Ir(PF$_3$)$_3$* decomposition to Ir(PF$_3$)$_2$* + PF$_3$* on an Si-terminated IrSi(011) slab with axes labelled so that b < a < c
functional: rev-vdW-DF2
remark: the saddle has no imaginary mode on a rigid slab
transition-state Ir–P bond length for the bond being broken: 3.07 Å
net atomic Bader charges summed over the adsorbate in the transition state: -0.64 e
ZPE correction to the forward barrier: -0.02 eV